Q: What does rev-vdW-DF2 give for boron incorporated substitutionally at one lattice site 4.0 Å into ferromagnetic cobalt from its (0001) surface (remark: this method missed its lab check on pure metals)?
A: The ΔE for host + BH3(g) → host with B replacing one Co + 3/2 H2(g) + Co(s, ferromagnetic) is -0.15 eV.

Task: estimate the r²SCAN molecular dynamics result for one impact of a neutral 15 eV Ar atom on F-terminated Si(100)-(2×1) (one F per dimer atom) (incident along the normal, aimed at a point 0.1 Å from the highest Si atom, on a line that passes 0.59 Å from F 1.5 Å above the top and 0.10 Å from Si at the top, slab at 0 K, depths below the host's highest atom, negative above it) (remark: one trajectory, not a mean).
Answer: instantaneous projectile kinetic energy (t = 1.3 fs) 15.01 eV, instantaneous projectile kinetic energy (t = 8.9 fs) 14.89 eV, instantaneous projectile kinetic energy (t = 16.7 fs) 13.31 eV, instantaneous projectile kinetic energy (t = 23.7 fs) 7.86 eV, instantaneous projectile kinetic energy (t = 25.8 fs) 6.13 eV and instantaneous projectile kinetic energy (t = 40.1 fs) 3.09 eV

Q: What does r2SCAN give for an H atom (neighbours Zn at 1.71 Å (which has 3 O), In at 1.89 Å (4 O); nearest O at 2.59 and 2.71 Å) at interstitial H (charge -1; as H on metal; nearest metals Zn at 1.7 Å, In at 1.9 Å, Zn at 2.7 Å, In at 2.9 Å and Ga at 3.3 Å) in InGaZnO4 with an amorphous structure (remark: such values missed their lab check, which had only other elements; a learned potential made the glass; usually not the lowest form at this charge; includes a lasting rearrangement of the glass)?
A: The ²H quadrupole coupling C_Q (eQV_zz/h) is 0.069 MHz and the quadrupolar asymmetry parameter ηQ is 0.10.

Q: What does B3LYP-D4/C-PCM give for the first intermediate in the aqueous cleavage of the Si-O bond of SiF3-OSiF3 (a cluster model of SiO2) by HF2⁻ (3 further explicit waters, etchant at 1 mol/L, associative path; at this point: adduct)?
A: The r(Si–O_leaving) is 1.679 Å.